First-principles data

## Ruddlesden-Popper Sr2TiO4 [I4/mmm]
SevenNet-0 (machine-learned potential) results
shear modulus (Hill average): 68.80 GPa
Young's modulus (Hill average): 173.9 GPa
Poisson's ratio (Hill average): 0.264
longitudinal speed of sound in a polycrystal: 6.631 km/s
transverse speed of sound in a polycrystal: 3.754 km/s
elastic Debye temperature: 516.3 K

## orthorhombic Al₂PtBa [No. 63]
PET-OMat-S (machine-learned potential) results
shear modulus (Hill average): 27.18 GPa
Young's modulus (Hill average): 70.08 GPa
Poisson's ratio (Hill average): 0.289
longitudinal speed of sound in a polycrystal: 3.750 km/s
transverse speed of sound in a polycrystal: 2.043 km/s
elastic Debye temperature: 233.2 K

## ScAgV2O7 [C2]
PET-OMat-S (machine-learned potential) results
shear modulus (Hill average): 30.22 GPa
Young's modulus (Hill average): 81.24 GPa
Poisson's ratio (Hill average): 0.344
longitudinal speed of sound in a polycrystal: 5.740 km/s
transverse speed of sound in a polycrystal: 2.798 km/s
elastic Debye temperature: 385.2 K

## orthorhombic Al₅Ni₂Sc [No. 71]
MACE-MPA-0 (machine-learned potential) results
shear modulus (Hill average): 48.08 GPa
Young's modulus (Hill average): 124.2 GPa
Poisson's ratio (Hill average): 0.292
longitudinal speed of sound in a polycrystal: 6.445 km/s
transverse speed of sound in a polycrystal: 3.496 km/s
elastic Debye temperature: 463.9 K

## BaSiOSe2 [P212121]
PBEsol results
shear modulus (Hill average): 16.04 GPa
Young's modulus (Hill average): 40.89 GPa
Poisson's ratio (Hill average): 0.275
longitudinal speed of sound in a polycrystal: 3.343 km/s
transverse speed of sound in a polycrystal: 1.862 km/s

## tetragonal InPd₅Hf₄ [No. 123]
SevenNet-l3i5 (machine-learned potential) results
shear modulus (Hill average): 15.52 GPa
Young's modulus (Hill average): 44.66 GPa
elastic constant C11: 137.3 GPa
elastic constant C12: 121.5 GPa
elastic constant C13: 110.6 GPa
elastic constant C33: 138.3 GPa

## monoclinic InTlSe [No. 12]
PET-OMAD-S (machine-learned potential) results
shear modulus (Hill average): 14.19 GPa
Young's modulus (Hill average): 36.11 GPa
Poisson's ratio (Hill average): 0.272
longitudinal speed of sound in a polycrystal: 2.425 km/s
transverse speed of sound in a polycrystal: 1.357 km/s
elastic Debye temperature: 147.1 K

## FePtPd3Cu3 [Pmm2]
SevenNet-0 (machine-learned potential) results
shear modulus (Hill average): 40.79 GPa
Young's modulus (Hill average): 112.5 GPa
Poisson's ratio (Hill average): 0.379
longitudinal speed of sound in a polycrystal: 4.275 km/s
transverse speed of sound in a polycrystal: 1.888 km/s
elastic Debye temperature: 264.5 K

## orthorhombic Bi₂Ti [No. 62]
PET-OMat-S (machine-learned potential) results
shear modulus (Hill average): 32.76 GPa
Young's modulus (Hill average): 84.21 GPa
Poisson's ratio (Hill average): 0.285
longitudinal speed of sound in a polycrystal: 3.275 km/s
transverse speed of sound in a polycrystal: 1.796 km/s
elastic Debye temperature: 202.8 K

## MnPb4 [Fmmm]
MACE-MPA-0 (machine-learned potential) results
remark: not the ground state
shear modulus (Hill average): 9.17 GPa
Young's modulus (Hill average): 25.08 GPa
highest zone-centre vibration of the computed cell: 134.3 cm⁻¹
Poisson's ratio (Hill average): 0.368
longitudinal speed of sound in a polycrystal: 2.140 km/s
transverse speed of sound in a polycrystal: 0.979 km/s

## rhombohedral InLuC₃N₆ [No. 146]
MACE-MPA-0 (machine-learned potential) results
shear modulus (Hill average): 28.94 GPa
Young's modulus (Hill average): 78.62 GPa
elastic constant C11: 99.91 GPa
elastic constant C12: 55.95 GPa
elastic constant C13: 89.37 GPa
elastic constant C33: 298.6 GPa

## ScZrP2 [Imma]
MACE-MPA-0 (machine-learned potential) results
shear modulus (Hill average): 83.16 GPa
Young's modulus (Hill average): 199.8 GPa
highest zone-centre vibration of the computed cell: 366.7 cm⁻¹
energy relative to the R-3m order: 0.718 meV/atom
Poisson's ratio (Hill average): 0.201
longitudinal speed of sound in a polycrystal: 7.041 km/s

## Sc2FeZn4Ge2 [I4/mmm]
MACE-MPA-0 (machine-learned potential) results
shear modulus (Hill average): 40.94 GPa
Young's modulus (Hill average): 106.9 GPa
elastic constant C11: 136.3 GPa
elastic constant C12: 63.39 GPa
elastic constant C13: 71.16 GPa
elastic constant C33: 140.3 GPa

## RbNa2Au3BiAs [R3m]
SevenNet-0 (machine-learned potential) results
remark: doubtful: it relaxed to a cell whose proportions differ from the given one's by over 8%
shear modulus (Hill average): 6.52 GPa
Young's modulus (Hill average): 17.31 GPa
elastic constant C11: 36.22 GPa
elastic constant C12: 21.18 GPa
elastic constant C13: 13.16 GPa
elastic constant C33: 13.33 GPa

## wurtzite MgTe [No. 186]
PET-MAD-S 1.6 (machine-learned potential) results
shear modulus (Hill average): 13.41 GPa
Young's modulus (Hill average): 35.67 GPa
elastic constant C11: 54.09 GPa
elastic constant C12: 27.36 GPa
elastic constant C13: 23.19 GPa
elastic constant C33: 59.32 GPa

## tetragonal AlFe₃V₂ [No. 123]
PET-OMat-S (machine-learned potential) results
shear modulus (Hill average): 92.08 GPa
Young's modulus (Hill average): 237.1 GPa
elastic constant C11: 285.9 GPa
elastic constant C12: 141.9 GPa
elastic constant C13: 128.7 GPa
elastic constant C33: 300.4 GPa

## Ti2O3 [Ia-3], on the lattice of Mn2O3
MACE-MPA-0 (machine-learned potential) results
shear modulus (Hill average): 41.54 GPa
Young's modulus (Hill average): 112.6 GPa
elastic constant C11: 187.2 GPa
elastic constant C12: 101.3 GPa
elastic constant C44: 40.62 GPa
Poisson's ratio (Hill average): 0.356
observed: unstrained Ti2O3 (R-3c): shear modulus = 94.5 GPa; unstrained Ti2O3 (α-Al2O3 type, R-3c): Poisson's ratio = 0.302 (296 K, Hill average of single-crystal constants, ultrasonic pulse)

## tetragonal Ni₄Ta₃ [No. 139]
MACE-MPA-0 (machine-learned potential) results
shear modulus (Hill average): 72.62 GPa
Young's modulus (Hill average): 190.8 GPa
elastic constant C11: 215.2 GPa
elastic constant C12: 148.5 GPa
elastic constant C13: 128.6 GPa
elastic constant C33: 304.4 GPa

## tetragonal Zn₄CsP₂As [No. 123]
PBEsol results
shear modulus (Hill average): 25.62 GPa
Young's modulus (Hill average): 63.67 GPa
elastic constant C11: 103.9 GPa
elastic constant C12: 15.62 GPa
elastic constant C13: 21.34 GPa
elastic constant C33: 57.55 GPa

## cubic InCuIrTi [No. 216]
PET-OMat-S (machine-learned potential) results
shear modulus (Hill average): 20.14 GPa
Young's modulus (Hill average): 57.92 GPa
elastic constant C11: 159.1 GPa
elastic constant C12: 153.2 GPa
elastic constant C44: 53.80 GPa
Poisson's ratio (Hill average): 0.438

## rhombohedral Ga₂Zr₅C₃ [No. 166]
PET-MAD-S 1.6 (machine-learned potential) results
shear modulus (Hill average): 98.59 GPa
Young's modulus (Hill average): 237.6 GPa
elastic constant C11: 284.1 GPa
elastic constant C12: 77.28 GPa
elastic constant C13: 61.09 GPa
elastic constant C33: 245.1 GPa

## Sr2NbIrO6 [Fm-3m]
r2SCAN results
shear modulus (Hill average): 80.09 GPa
Young's modulus (Hill average): 211.3 GPa
elastic constant C11: 378.4 GPa
elastic constant C12: 103.1 GPa
elastic constant C44: 54.85 GPa

## monoclinic V₂NiGe₂ [No. 12]
SevenNet-l3i5 (machine-learned potential) results
shear modulus (Hill average): 36.77 GPa
Young's modulus (Hill average): 101.8 GPa
Poisson's ratio (Hill average): 0.385
longitudinal speed of sound in a polycrystal: 5.155 km/s
transverse speed of sound in a polycrystal: 2.229 km/s
elastic Debye temperature: 313.1 K

## tetragonal CoFe₆Si₇ [No. 123]
PET-OMat-S (machine-learned potential) results
shear modulus (Hill average): 109.1 GPa
Young's modulus (Hill average): 282.6 GPa
elastic constant C11: 377.6 GPa
elastic constant C12: 150.3 GPa
elastic constant C13: 165.5 GPa
elastic constant C33: 353.0 GPa